Computed values

compound	symmetry	case	theory	result
Fe₃GeO₄	I4̄2m, #121	in the unit cell of Cu₃GeO₄	DFT-PBEsol	average DOS within approximately ±0.2 eV of the Fermi level 0.815 states/eV per atom; spin polarization P close to the Fermi level -92.42 %; largest on-site spin moment 3.164 μB
rock salt indium arsenide	-	in the unit cell of InP	r2SCAN+rVV10	average DOS within approximately ±0.2 eV of the Fermi level 0.465 states/eV per atom; avg. Fermi velocity vF 8.630 10⁵ m/s